First-principles data

When N on O's site in amorphous In-Ga-Zn oxide (In:Ga:Zn = 3:1:1) (at an O site originally bonded to Zn at 1.96 Å, Zn at 2.06 Å, In at 2.08 Å, Zn at 2.14 Å, Fermi level at the conduction band minimum, against ½N2 and ½O2) is calculated with r²SCAN (remark: a learned potential made the glass; not checked against measurements, and a related check on crystals missed; one site in one model; in a larger cell the conduction band may take its electrons), the formation energy in charge state -1 is 4.41 eV.
We ran DD-PBE0 on nitrogen incorporated in place of oxygen in an amorphous In-Ga-O network (In-to-Ga ratio of 3 to 1) (O site originally coordinated by Ga (1.97 Å) and three In (2.12, 2.19, 2.32 Å), EF at the CBM, referenced to ½N2 and ½O2) (remark: a learned potential made the glass; not checked against measurements, and a related check on crystals missed; one site in one model) and found that its formation energy in charge state +1 is 5.62 eV and its formation energy in charge state -1 is 4.33 eV.
We ran DD-PBE0 on Cl interstitial in amorphous InGaZnO4 (three-coordinate chloride site when q = -1, r(Zn–Cl) = 2.48, 2.55 and 2.57 Å, EC − EF = 0, ½Cl2 reference state) (remark: a learned potential made the glass; not checked against measurements; one site in one model) and found that its formation energy in charge state -1 is -0.82 eV.
When atomic H adsorbed on Al-terminated θ-CuAl2(001) precovered with 2.2 acac per nm² (1.83 nm² cell, acac: acetylacetonate) is calculated with optB88-vdW//rev-vdW-DF2 (remark: the same calculation in rev-vdW-DF2 missed its lab check on clean surfaces; the layer has a lower arrangement that the search missed), the ΔEf (vs. H2(g)) is -0.32 eV.
When CCCHO adsorbed on Mo(321) is calculated with optB88-vdW//rev-vdW-DF2 (remark: the same calculation in rev-vdW-DF2 missed its lab check), the formation energy referenced to gas-phase CH4, H2O and H2 is 1.97 eV.
When NH2 on NH-precovered Rh(111) (4.0 NH/nm²) (A = 1.01 nm²) is calculated with optB88-vdW//rev-vdW-DF2 (remark: the same calculation in rev-vdW-DF2 missed its lab check on clean surfaces), the formation energy with NH3(g) and H2(g) as reference states is -0.24 eV and the change in adsorption energy relative to the clean surface (positive = weaker binding) is 0.24 eV.
We ran rev-vdW-DF2 on CHCCHCCH on Al/Co-terminated CoAl(110) (remark: this method missed its lab check) and found that its formation energy with CH4(g) and H2(g) as reference states is 5.28 eV.
We ran HISS on interstitial oxygen in amorphous indium gallium zinc oxide (In:Ga:Zn = 4:1:1) (at a site where it rests at charge 0 as a peroxide ion, with O bonded to In at 2.32 Å, In at 2.35 Å, Zn at 2.49 Å, and O bonded to In at 2.24 Å, In at 2.27 Å, In at 2.62 Å, Fermi level at the conduction band minimum, against ½O2) (remark: a learned potential made the glass; not checked against measurements, and a related check on crystals missed; one site in one model; includes a lasting rearrangement of the glass) and found that its formation energy in charge state 0 is 0.47 eV and its formation energy in charge state -2 is -1.76 eV.
When Cu(CF3C(O)CC(CF3)O) adsorbed on Cu(111) is calculated with r2SCAN+rVV10//rev-vdW-DF2 (remark: the same calculation in rev-vdW-DF2 missed its lab check), the formation energy E_f with respect to solid copper and gaseous H2O, CH4, HF and H2 is 11.01 eV.
When surface-bound COOH on aluminum-terminated Al3Ti(110) is calculated with r2SCAN+rVV10//rev-vdW-DF2 (remark: the same calculation in rev-vdW-DF2 missed its lab check), the formation energy referenced to gas-phase H2O, CH4 and H2 is 1.63 eV.
We ran HSE on an O vacancy near the interface of monoclinic ZrO2 with its (001) face on amorphous SiO2 (5.9 Å into the monoclinic ZrO2 from interface 1, at a site bonded to 3 Zr, Fermi level at the VBM of monoclinic ZrO2, against O2 molecules) (remark: one site in one model; not checked against measurements) and found that its defect formation energy in charge state +2 is -1.28 eV, its defect formation energy in charge state +1 is 2.29 eV, its defect formation energy in charge state 0 is 6.35 eV, its defect formation energy in charge state -1 is 11.40 eV and its defect formation energy in charge state -2 is 16.66 eV.
We ran rev-vdW-DF2 on aluminum adatom on the (10-11) surface of ruthenium (remark: this method missed its lab check) and found that its ΔEf (reference: Al(s)) is -1.50 eV.
When SiH2CH2CHCH2 on Ni-terminated δ-Ni2Si(100), axes b < a < c is calculated with rev-vdW-DF2 (remark: this method missed its lab check), the formation energy referenced to gas-phase CH4, SiH4 and H2 is 0.27 eV.
When oxygen vacancy (V_O) close to the interface between amorphous Al2O3 and amorphous SiO2 (5.2 Å into the amorphous Al2O3 from interface 1, site bonded to 4 Al, EF at the VBM of amorphous Al2O3, vs. O2 molecules) is calculated with HSE (remark: one site in one model; not checked against measurements), the defect formation energy in charge state 0 is 6.78 eV and the defect formation energy in charge state -1 is 12.11 eV.
We ran RPBE//rev-vdW-DF2 on chain-C6 adsorbed on Al/Rh-terminated RhAl(110) (chain-C6: a chain of bare carbon atoms) (remark: the same calculation in rev-vdW-DF2 missed its lab check) and found that its formation energy with CH4(g) and H2(g) as reference states is 13.13 eV.
We ran RPBE//rev-vdW-DF2 on surface-bound Mo(PF3)4 on silicon-terminated Mo3Si(110) (remark: the same calculation in rev-vdW-DF2 missed its lab check) and found that its energy of formation from Mo(s), HF(g), PH3(g) and H2(g) is -5.28 eV.